compound	system	method	remark	effect of solute on work of separation, per solute atom, Rice-Wang (positive = cohesion-enhancing, negative = embrittling), ground-state solute site on either fracture surface [eV]	change in work of separation per unit area (solute at its most stable site on either fracture surface) [J/m^2]	E(solute at its most stable site on either fracture surface) − E(solute substituted in bulk RhAl) [eV]
Ni_Rh at the Σ3 (111)[1-10] STGB in CsCl-type RhAl	solute coverage of one atom per 0.61 nm²	r²SCAN	not checked against measurements; the fracture surfaces are metastable	-0.54	-0.14	-0.74